{"formula": "surface reaction CH3C(CH)(O)O_ads → CH3C(C)(O)O_ads + H_ads on single-crystal Ir(100)", "xc": "r2SCAN+rVV10//rev-vdW-DF2", "remark": "the same calculation in rev-vdW-DF2 missed its lab check", "forward activation barrier from the adsorbed reactant [eV]": 0.80}
{"formula": "the reaction MoO2(acac)2* → MoO2(CH3C(O)CC(CH3)O)(acac)* + H* on Mo(110) precovered with 4.6 H per nm²", "case": "1.75 nm² cell, acac: acetylacetonate", "xc": "RPBE//rev-vdW-DF2", "remark": "an adsorbed state may be short-lived", "forward activation barrier from the adsorbed reactant [eV]": 0.79}
{"formula": "the reaction CH3C* → CH3* + C* on Rh(100)", "xc": "RPBE//rev-vdW-DF2", "forward activation barrier from the adsorbed reactant [eV]": 1.23}
{"formula": "reaction Ru(Me-amd)2(CO)2* → Ru(Me-amd)2(CO)* + CO* on Ru(0001) precovered with 7.5 O per nm²", "case": "1.59 nm² cell, Me-amd: N,N'-dimethylacetamidinate", "xc": "RPBE//rev-vdW-DF2", "remark": "the barrier may be far too high, as the path may not begin at the reactant's lowest pose; the reactant is unbound in this method, so this means little", "forward activation barrier from the adsorbed reactant [eV]": 0.76}